First-principles data

According to rev-vdW-DF2, Pt_2 cluster on the clean GaN(101̄0) surface (lowest-energy structure found, unreacted with the surface) (remark: the same calculation in r2SCAN+rVV10 missed its lab check) has a cluster binding energy per atom vs. separated adatoms on the surface (positive = bound) of 0.22 eV, an E_detach (one atom to an isolated adatom) of 0.44 eV and a ΔE per atom relative to bulk metal of 1.65 eV.
According to r2SCAN+rVV10, monolayer MoS₂ with an adsorbed Bi_2 cluster (lowest-energy structure found, unreacted with the surface) (remark: this method missed its lab check) has a cluster binding energy per atom vs. separated adatoms on the surface (positive = bound) of 1.01 eV, an E_detach (one atom to an isolated adatom) of 2.02 eV and a per-atom atomization energy of the supported cluster, to free atoms and the bare surface of 1.33 eV.
At the r2SCAN+rVV10 level, a 2-atom W cluster on single-layer hexagonal BN (lowest-energy structure found, unreacted with the surface) (remark: this method missed its lab check; the flat form isn't level) shows a cluster binding energy per atom vs. separated adatoms on the surface (positive = bound) of 1.92 eV, an E_detach (one atom to an isolated adatom) of 3.85 eV, a ΔE per atom relative to bulk metal of 6.09 eV and a per-atom atomization energy of the supported cluster, to free atoms and the bare surface of 2.26 eV.
According to rev-vdW-DF2, Ti_6 cluster on graphene (lowest-energy structure found, unreacted with the surface) (remark: the same calculation in r2SCAN+rVV10 missed its lab check) has a cluster binding energy per atom vs. separated adatoms on the surface (positive = bound) of 1.78 eV, an E_detach (one atom to an isolated adatom) of 2.35 eV, a ΔE per atom relative to bulk metal of 1.83 eV, a per-atom atomization energy of the supported cluster, to free atoms and the bare surface of 3.56 eV, a ΔE of fission into supported clusters of size 4 and 2 of 2.54 eV and a ΔE of fission into supported clusters of size 3 and 3 of 2.47 eV.
At the r2SCAN+rVV10 level, Au3/Pt(111) (lowest-energy structure found, unreacted with the surface) (remark: this method missed its lab check; the program warned about an electronic state) shows a cluster binding energy per atom vs. separated adatoms on the surface (positive = bound) of 0.16 eV, an E_detach (one atom to an isolated adatom) of 0.32 eV, a ΔE per atom relative to bulk metal of 0.30 eV and a per-atom atomization energy of the supported cluster, to free atoms and the bare surface of 3.52 eV.
At the RPBE level, Co5/Cu(111) (lowest-energy structure found, unreacted with the surface) (remark: the same calculation in r2SCAN+rVV10 missed its lab check) shows a cluster binding energy per atom vs. separated adatoms on the surface (positive = bound) of 0.74 eV, an E_detach (one atom to an isolated adatom) of 1.11 eV, a ΔE per atom relative to bulk metal of 1.21 eV, a per-atom atomization energy of the supported cluster, to free atoms and the bare surface of 3.14 eV and a ΔE of fission into supported clusters of size 3 and 2 of 1.59 eV.
According to GGA-PBEsol, Ir2/Ag(111) (lowest-energy structure found, unreacted with the surface) (remark: the same calculation in r2SCAN+rVV10 missed its lab check) has a cluster binding energy per atom vs. separated adatoms on the surface (positive = bound) of 1.09 eV, an E_detach (one atom to an isolated adatom) of 2.19 eV, a ΔE per atom relative to bulk metal of 3.42 eV and a per-atom atomization energy of the supported cluster, to free atoms and the bare surface of 4.96 eV.
At the r2SCAN+rVV10 level, 3-atom Mo cluster on H-passivated Si(111) with one H per surface Si atom (lowest-energy motif found, surface reactions not excluded) (remark: this method missed its lab check; it reacts with the surface, and a lower structure may well be missing) shows a cluster binding energy per atom vs. separated adatoms on the surface (positive = bound) of 1.13 eV, a ΔE per atom relative to bulk metal of 2.44 eV and a per-atom atomization energy of the supported cluster, to free atoms and the bare surface of 3.55 eV.
At the GGA-PBEsol level, a 4-atom Sn cluster on hydroxylated α-Al2O3(0001), with 15.3 bridging OH per nm² (lowest form found, unreacted with the surface) (remark: the same calculation in r2SCAN+rVV10 missed its lab check; may include a change of the surface itself) shows a cluster binding energy per atom vs. separated adatoms on the surface (positive = bound) of 1.55 eV, an E_detach (one atom to an isolated adatom) of 2.99 eV and a ΔE of fission into supported clusters of size 2 and 2 of 2.46 eV.
At the rev-vdW-DF2 level, a 3-atom Cu cluster on monolayer MoTe2 (lowest form found, unreacted with the surface) (remark: the same calculation in r2SCAN+rVV10 missed its lab check) shows a cluster binding energy per atom vs. separated adatoms on the surface (positive = bound) of 0.58 eV, an E_detach (one atom to an isolated adatom) of 0.94 eV, a ΔE per atom relative to bulk metal of 1.66 eV and a per-atom atomization energy of the supported cluster, to free atoms and the bare surface of 1.94 eV.
At the r2SCAN+rVV10 level, Sb_4 cluster on TiN(111) with NH at 100% of the next-layer N sites (lowest-energy structure found, unreacted with the surface) (remark: this method missed its lab check; an idealized termination) shows a cluster binding energy per atom vs. separated adatoms on the surface (positive = bound) of 2.05 eV, an E_detach (one atom to an isolated adatom) of 3.06 eV, a per-atom atomization energy of the supported cluster, to free atoms and the bare surface of 2.43 eV and a ΔE of fission into supported clusters of size 2 and 2 of 2.82 eV.
At the HSE06+D3(BJ)//r2SCAN+rVV10 level, Ru_4/α-cristobalite SiO₂(101), F coverage 4.9 per nm² (lowest-energy structure found, unreacted with the surface) (remark: the same calculation in r2SCAN+rVV10 missed its lab check; rests on an intact structure that is metastable against reacting with the surface) shows a cluster binding energy per atom vs. separated adatoms on the surface (positive = bound) of 2.06 eV, a per-atom atomization energy of the supported cluster, to free atoms and the bare surface of 2.34 eV and a ΔE of fission into supported clusters of size 2 and 2 of 4.35 eV.
At the GGA-PBEsol level, W_4 on θ-TaN(0001) terminated by 1 ML NH at the next N sites (lowest-energy structure found, unreacted with the surface) (remark: the same calculation in r2SCAN+rVV10 missed its lab check; rests on an intact structure that is metastable against reacting with the surface; an idealized termination) shows a cluster binding energy per atom vs. separated adatoms on the surface (positive = bound) of 1.08 eV, an E_detach (one atom to an isolated adatom) of 1.89 eV, a ΔE per atom relative to bulk metal of 2.98 eV, a per-atom atomization energy of the supported cluster, to free atoms and the bare surface of 6.16 eV and a ΔE of fission into supported clusters of size 2 and 2 of 2.98 eV.
At the r2SCAN+rVV10 level, Au5/Al(111) (lowest-energy structure found, unreacted with the surface) (remark: this method missed its lab check; a larger cell may hold a lower, longer shape) shows a cluster binding energy per atom vs. separated adatoms on the surface (positive = bound) of 0.17 eV, an E_detach (one atom to an isolated adatom) of 0.26 eV, a ΔE per atom relative to bulk metal of -0.05 eV, a per-atom atomization energy of the supported cluster, to free atoms and the bare surface of 3.87 eV and a ΔE of fission into supported clusters of size 3 and 2 of 0.26 eV.
At the GGA-PBEsol level, Al_4 cluster on the clean ZrN(100) surface (lowest-energy structure found, unreacted with the surface) (remark: the same calculation in r2SCAN+rVV10 missed its lab check) shows a cluster binding energy per atom vs. separated adatoms on the surface (positive = bound) of 0.38 eV, an E_detach (one atom to an isolated adatom) of 0.70 eV, a ΔE per atom relative to bulk metal of 0.06 eV, a per-atom atomization energy of the supported cluster, to free atoms and the bare surface of 3.75 eV and a ΔE of fission into supported clusters of size 2 and 2 of 0.43 eV.
At the HSE06+D3(BJ)//r2SCAN+rVV10 level, Rh4 adsorbed on single-layer 1T-PtSe₂ (lowest-energy structure found, unreacted with the surface) (remark: the same calculation in r2SCAN+rVV10 missed its lab check; rests on an intact structure that is metastable against reacting with the surface) shows a cluster binding energy per atom vs. separated adatoms on the surface (positive = bound) of 0.61 eV, a per-atom atomization energy of the supported cluster, to free atoms and the bare surface of 3.15 eV and a ΔE of fission into supported clusters of size 2 and 2 of 1.47 eV.